DFT results

Calculations on a (10-10) film of BaO (about 8 Å thick, with Ca for the outermost Ba) with HSE06 yield a calculated E_g of 2.75 eV.

With r2SCAN, we obtain for the (001) surface of IrBiTe in #198 (13.0 Å film) a calculated E_g of 0.31 eV.

Calculations on a (110)-oriented slab of LaCu2SnSb (about 9 Å thick ({100} on the underlying tetragonal axes), with Ag for the outermost Cu) with r2SCAN yield a calculated E_g of 0.00 eV.

Calculations on the (010) surface of Y6AsSe5 in #12 (18.1 Å film) with HSE06 yield a calculated E_g of 0.00 eV.

Calculations on Ru2OsP12 in #1 with B3LYP yield a calculated E_g of 2.47 eV.

Calculations on ZnGa4As4S in R3m with HSE06 yield a calculated E_g of 1.35 eV.

Calculations on chalcopyrite ZnSiSb2 with HSE06 yield a calculated E_g of 1.16 eV.

With SOGGA, we obtain for CaZnIn4 in Cmcm a calculated E_g of 0.00 eV.

With HISS, we obtain for the (010) surface of TiTa2Se4 in #12 (8.5 Å film) (remark: doubtful) a calculated E_g of 0.55 eV.

Calculations on VSiGe in #153 with PBEsol yield a calculated E_g of 0.00 eV.

With HSE06, we obtain for the (10-10) surface of Au2Ag7 in #189 (13.7 Å film) a calculated E_g of 0.00 eV.

Calculations on ScNb2Si2 in P4/mbm with HISS yield a calculated E_g of 0.00 eV.